{"compound": "Zn5Ga12O2N14 (4 1 0)", "space_group": "Pm", "method": "r2SCAN", "surface energy [J/m²]": 1.60}
{"compound": "ScHf2Ta4Nb8", "space_group": "I4/mmm", "method": "r2SCAN", "energy of formation [eV per atom]": 0.03}
{"compound": "cubic perovskite strontium ferrate(IV)", "method": "r2SCAN", "least plasma energy over polarisations [eV]": 3.73, "ratio of the second-greatest to the greatest of the three principal plasma energies": 1, "share of sunlight that a flat surface absorbs [%]": 58, "transmittance of daylight through a film 200 nm thick [%]": 0.00, "plasmonic quality −ε1/ε2 at 555 nm": 0.00, "reflectance at 555 nm [%]": 35}
{"compound": "MgCdZn2Te4", "space_group": "R3m", "method": "DD-r2SCANH with spin-orbit coupling", "excess of the least direct gap over the band gap by DD-r2SCANH [eV]": 0.00}